Calculated properties

compound, space group, case, functional, remark, result
Ga vacancy close to the interface between an amorphous HfO2 layer and the amorphous InGaZnO4 beneath it, -, "in the amorphous InGaZnO4, 1.0 Å away from interface 1", TASK, one site in one model; a metastable level in HSE06; the glass itself may hold the carrier; the defect moves or rebonds away from this site; includes a wider rearrangement of the stack; the same calculation in HSE06 missed its lab check, thermodynamic transition level ε(-1/-2) relative to the valence band maximum of amorphous InGaZnO4 1.73 eV
amorphous oxide of In and Zn in the atomic ratio 1:3, -, "In atom (bonded to 6 O at 2.10 to 2.30 Å), pristine, quenched model 5", r²SCAN, "such values missed their lab check, which had only other elements; a learned potential made the glass", ¹¹⁵In nuclear quadrupole coupling constant (C_Q) 152 MHz; EFG tensor asymmetry 0.81
vapor-phase conversion of RuCl2(CO)2 into RuH(OH)Cl2(CO)2 via H2O oxidative addition, -, -, transition-state theory with Eckart tunneling on ωB97M-V//ωB97X-D3(BJ), this method missed its lab check on rates; may be far slower at low pressure; the pair may be trapped as a complex, decadic logarithm of the fraction of reactive collisions in the infinite-pressure limit at 100 °C -22.1; decadic logarithm of the fraction of reactive collisions in the infinite-pressure limit at 200 °C -18.3; decadic logarithm of the fraction of reactive collisions in the infinite-pressure limit at 300 °C -15.9; decadic logarithm of the fraction of reactive collisions in the infinite-pressure limit at 400 °C -14.1
hydroxylated α-Al2O3(0001) surface with 15.3 bridging OH groups per nm², -, "band of the O-H stretch of hydrogen-bonded OH bonded to two Al (the lower in wavenumber of 2 such; one mode per cell) at the reacting site after the step O-SiMe3* + AlMe3 → O-AlMe2* + SiMe4 (earlier: SiMe3(NMe2) binds at O-H and loses NMe2 as HNMe2), A_cell = 1.4 nm²", r²SCAN+rVV10, not checked against measurements; the product may have lower forms, "integrated IR absorption intensity per cell, polarised along the surface normal 230 km/mol"
amorphous In-Ga-Zn oxide (In:Ga:Zn = 5:1:6), -, "O atom (bonded to 1 In and 3 Zn; 2.53 Å from the defect) at an O vacancy (charge +2; the missing O was bonded to 2 In and 2 Zn; nearest metals Zn at 2.1 Å, In at 2.2 Å, In at 2.3 Å, Zn at 2.4 Å and Zn at 3.2 Å)", r²SCAN, "not checked against measurements; a learned potential made the glass; without the cell's charged background, about 0.2 eV higher per unit of positive charge; with the core hole its sign may differ", "initial-state O 1s core-level binding energy shift relative to the O average in the defect-free film 0.17 eV; O 1s binding energy shift without final-state effects, relative to the same atom in the absence of the defect 0.32 eV"
"Y/Mo-codoped Hf0.5Zr0.5O2 in the antipolar Pbca phase, 12.5 cation% Y and 6.25 cation% Mo", -, "no applied stress, one SQS realization with cell contents Hf13Zr13Y4Mo2O64", LDA, not checked against measurements, ΔE relative to the polar Pca2_1 phase -6.5 meV per formula unit
Ge4SeS3, P-1, "C on Ge's site, an ordered alloy, on the 2i site with 2 S + 1 Se neighbours at a mean 2.47 Å", r²SCAN+rVV10 with HSE06 band edges, a charge may not be stable, max. stable charge state q 2 e
dissociation of adsorbed SiH3CH3 into SiH2CH3* and H* on the Ru/Si-terminated (110) surface of CsCl-type RuSi at an extra Si precoverage of 14.4 nm⁻², -, lateral cell area: 0.97 nm², rev-vdW-DF2, this method missed its lab check on clean surfaces' barriers, activation energy from the adsorbed reactant 0.78 eV; transition-state energy relative to the gas-phase reactant 0.48 eV
nitrided SiO2/Si(001), -, "Si atom (bonded to 1 O at 1.67 Å, 1 N at 1.71 Å and 2 Si at 2.34 Å; bonded to the added N; 1.2 Å into the Si from the interface) at a regular Si-Si bond with added NH (charge 0; 0.8 Å into the Si from the interface) in a stack", PBEsol ΔSCF on HSE06 geometries, atoms' shifts narrowly missed their lab check; one small model of the interface; the frozen core made Si's shifts 12% too large in test molecules, "silicon 2p core-electron binding energy relative to its average inside the Si with the defect absent 1.25 eV; initial-state Si 2p CLS vs. the mean line of the defect-free Si interior 0.68 eV; Si 2p final-state shift, referenced to the mean peak position in the interior of the pristine Si 0.57 eV"
amorphous In-Zn oxide (In:Zn = 1:1), -, "Zn atom (bonded to 4 O; 2.32 Å from the defect) at an O vacancy holding one H (charge +1; as H on metal; the missing O was bonded to 2 In and 2 Zn; nearest metals Zn at 1.9 Å, In at 2.1 Å, In at 2.2 Å, Zn at 2.3 Å and Zn at 3.0 Å)", LAK on r²SCAN geometries, such values missed their lab check; a learned potential made the glass, C_Q(⁶⁷Zn) -18.2 MHz
wurtzite GaN, -, "Mn(Ga)–V(Ga) complex, charge +2, spin 5/2, about Cs symmetry, nucleus: N with 3 Ga at 1.93 to 1.94 Å, 5.13 Å from the atom with the most spin", HSE, a state with opposed spins is lower; the ground state is unsure, ¹⁴N Fermi contact hyperfine constant 6.77 MHz; axial part b of the ¹⁴N hyperfine interaction (A∥ = a_iso + 2b) 7.83 MHz; ¹⁴N quadrupole coupling constant e²qQ/h 4.49 MHz; asymmetry parameter of the electric-field-gradient (EFG) tensor 0.02; ∫(ρ↑ − ρ↓) dV over the atom's Voronoi cell 0.876 electrons; PAW-sphere s spin population of the atom 0.023 electrons
isolated Au adatom at the A step of stepped Os(0001) (square microfacet), -, -, transition-state theory on r²SCAN+rVV10, "this method missed its lab check on barriers; only a scale, as the barrier is under 3 kT", rate constant k(400 °C) per path for terrace hops 8.1e+10 s⁻¹
amorphous Zn2SiO4, -, "reaction Si-O + HCl → Si-Cl + H-O of one molecule with one Si-O bond, at one 1.63 Å bond picked for a low transition state, with the attacked Si bonded to 4 O, and the leaving O to 1 Si and 2 Zn at angles of 98° and 110° to the bond", PBE0-D3(BJ) on r²SCAN+rVV10 geometries, a learned potential made the glass; the molecule splits at another bond first, computed cell bandgap at the Γ point after the reaction 4.83 eV
monoclinic (P21/c) ZrO2 with Sn on 6.25% of the cation sites, -, "clamped to the polar phase's (001) plane at +2% biaxial strain, in its own lowest orientation, one quasi-random Zr30Sn2O64 cell", LDA, not checked against measurements, shortest axis of the pseudocubic unit cell 5.106 angstrom; median of the three pseudocubic lattice parameters 5.114 angstrom; length of the longest pseudocubic cell edge 5.321 angstrom
"aqueous cleavage of the Ge-Si bond of Ge(OH)2-Si on an edge of a ten-atom cage cut from silicon and capped with H, as on a (100) face, with Si elsewhere (a cluster model of SiGe) by HF", -, "microsolvated by 3 extra waters, 1 mol/L etchant, associative route, not the most favorable path found", r²SCAN-D4/SMD//B3LYP-D4, this method missed its lab check; ωB97M-V's barriers for Ge and SiGe are far above those from measured etch rates, "effective activation Gibbs energy at 25 °C (maximum rise above the lowest preceding minimum, reactants included) 122.0 kJ mol⁻¹"
Ru2Al3, I4/mmm, "Ca migration by the vacancy mechanism, on Ru's site, paired with a vacancy of Ru, rich limits set by the pure elements or spontaneous vacancies, ignoring other compounds", RPBE on r²SCAN geometries, the same calculation in r2SCAN missed its lab check; diffusion in real samples may be far faster, Ru-rich activation energy for diffusion via equilibrium vacancies 4.44 eV; Al-rich activation energy for diffusion via equilibrium vacancies 2.76 eV
monoclinic HfO2(001) slab supported on non-crystalline SiO2, -, Si atom (bonded to 3 O at 1.62 to 1.66 Å and 1 Si at 2.36 Å; 1.6 Å from the defect's centre; 2.9 Å into the amorphous SiO2 from the interface) at an O vacancy (charge 0; 2.0 Å into the amorphous SiO2 from the interface) in a stack, HSE06 ΔSCF, atoms' shifts narrowly missed their lab check; one small model of the interface; the frozen core made Si's shifts 12% too large in test molecules, "ΔBE (Si 2p, same atom, with defect minus without) -1.08 eV"
TiSi2, Cmcm, "Ge dissolved, Δμ_i ≤ 0 and vacancy E_f ≥ 0 as the only bounds on the rich limits, no limits from other compounds", PBEsol on r²SCAN geometries, not checked against measurements, "Q_int (equilibrium, Ti-rich, from the most stable site) 6.69 eV; Q_int (equilibrium, Si-rich, from the most stable site) 5.69 eV"
ZrC, Fm-3m, "Pd dissolved, Δμ_i ≤ 0 and vacancy E_f ≥ 0 as the only bounds on the rich limits, no limits from other compounds", RPBE on r²SCAN geometries, the same calculation in r2SCAN missed its lab check, "equilibrium activation energy for diffusion by the C vacancy mechanism, relative to its most stable site (Zr-rich limit) 2.76 eV; C-rich equilibrium activation enthalpy of diffusion via V_C, with its most stable site as the zero of energy 3.64 eV"
the reaction Cu(C2H5)* + H* → Cu* + C2H6* on Al/Cu-terminated θ-CuAl2(101), -, -, RPBE//rev-vdW-DF2, this method puts whole depositions too far uphill, "reaction energy relative to isolated adsorbed species, without coadsorbate interactions -0.76 eV"
amorphous In2O3, -, "O atom (neighbours In at 2.17 Å (which has 5 O), In at 2.18 Å (6 O), In at 2.25 Å (6 O), In at 2.31 Å (7 O)), defect-free, quenched sample 6, 1 eV broadening, energy scale calibrated to ZnO's measured peak", r²SCAN with a full core hole, such values missed their lab check; a learned potential made the glass, "rising-edge energy at 0.25 Mb in the O K-edge absorption spectrum 531.50 eV; normalized first moment of the O K-edge XAS spectrum over 528–548 eV 538.23 eV; E_peak (O K-edge XAS, peak 1 of 4) 533.4 eV; absorption peak position E_peak at the O K edge (peak 2 of 4) 535.8 eV; energy of the 3rd of 4 absorption maxima at the oxygen K edge 539.2 eV; oxygen K-edge absorption peak energy (4th of 4 peaks) 547.3 eV"
the reaction Zn(C2H5)2* → Zn(C2H5)* + C2H5* on Ru(0001) precovered with 11.8 F per nm², -, 1.02 nm² cell, r²SCAN+rVV10//rev-vdW-DF2, "the same calculation in rev-vdW-DF2 missed its lab check on clean surfaces' barriers; only an estimate, as no saddle converged; a reactant or product has no intact minimum; the clean surface's value is doubtful; it binds differently on the clean surface", "transition-state energy relative to that on the clean surface, both referenced to the gas phase -0.69 eV"
otherwise H-terminated Si(001)-(2×1), -, "reaction SiH3Cl(g) → SiH2Cl* + H* (dissociative adsorption) at neighbouring atoms of two dimers in one row (bare Si and bare Si), lateral cell area of 2.36 nm²", HSE06-D3(BJ)//r²SCAN+rVV10, r2SCAN+rVV10 missed its lab check on barriers; a barrierless path may exist, "ΔE‡ (from the adsorbed state) 0.03 eV; saddle-point energy relative to the separated reactants -0.46 eV; barrier for the reverse reaction 2.22 eV; energetic span δE, max(E_j − E_i) with state j after state i 0.03 eV"
isolated Cu adatom on monolayer WSe2 under 1.5% biaxial tensile strain, -, -, r²SCAN+rVV10, -, "shortest adatom–Se bond length at the saddle point of the hop with the lowest activation energy 2.39 angstrom; elevation above the unadsorbed surface's outermost atom at the activated state of the easiest hop 1.70 angstrom; Bader charge at the saddle point for the most favorable hop 0.19 e; absolute value of the Hirshfeld-projected spin moment on the adatom, easiest-hop TS 0.45 Bohr magnetons"